CsPt2Cd3 [Cmcm], (100)-oriented surface, slab: large by learned potential, on a structure that it relaxed and DFT didn't => machine-learning force field (MLFF) adsorption energy ΔE_ads of H at a geometry relaxed only with the MLFF -0.50 eV
NiSi [Cmcm], (010) surface by learned potential, on a structure that it relaxed and DFT didn't => machine-learning force field (MLFF) adsorption energy ΔE_ads of H at a geometry relaxed only with the MLFF -0.22 eV, E_ads of CO (MLIP energy and geometry, no DFT relaxation) -0.75 eV, MLIP adsorption energy of H relative to that of CO (MLIP-relaxed structure, no DFT relaxation) 0.52 eV
Zr2TiGe6 [Cmcm], (110)-oriented surface, slab: large by learned potential, on a structure that it relaxed and DFT didn't => machine-learning force field (MLFF) adsorption energy ΔE_ads of H at a geometry relaxed only with the MLFF -0.34 eV, E_ads of OH (MLIP energy and geometry, no DFT relaxation) -1.45 eV, MLIP adsorption energy of H relative to that of OH (MLIP-relaxed structure, no DFT relaxation) 1.11 eV
AlV2O4 [Fd-3m], (100)-oriented surface, slab: large by learned potential, on a structure that it relaxed and DFT didn't => machine-learning force field (MLFF) adsorption energy ΔE_ads of H at a geometry relaxed only with the MLFF -0.86 eV
PdAlSi [F-43m], (111)-oriented surface by learned potential, on a structure that it relaxed and DFT didn't => machine-learning force field (MLFF) adsorption energy ΔE_ads of H at a geometry relaxed only with the MLFF -0.40 eV, E_ads of CO (MLIP energy and geometry, no DFT relaxation) -0.57 eV, MLIP adsorption energy of H relative to that of CO (MLIP-relaxed structure, no DFT relaxation) 0.17 eV
Y3Ni4Sn13 [Pm-3n], (110)-oriented surface, slab: large by learned potential, on a structure that it relaxed and DFT didn't => machine-learning force field (MLFF) adsorption energy ΔE_ads of H at a geometry relaxed only with the MLFF -0.03 eV, machine-learning force field (MLFF) adsorption energy ΔE_ads of S at a geometry relaxed only with the MLFF -1.71 eV, ΔE_H* − ΔE_S* (ML potential, geometry relaxed by the same potential and not by DFT) 1.69 eV
CsNi4As2 [R-3m], (0001)-oriented surface, slab: large by learned potential, on a structure that it relaxed and DFT didn't => machine-learning force field (MLFF) adsorption energy ΔE_ads of H at a geometry relaxed only with the MLFF 0.32 eV, E_ads of CO (MLIP energy and geometry, no DFT relaxation) -0.69 eV, MLIP adsorption energy of H relative to that of CO (MLIP-relaxed structure, no DFT relaxation) 1.02 eV
C11b niobium disilicide, (001)-oriented surface, slab: large by learned potential, on a structure that it relaxed and DFT didn't => machine-learning force field (MLFF) adsorption energy ΔE_ads of H at a geometry relaxed only with the MLFF -0.48 eV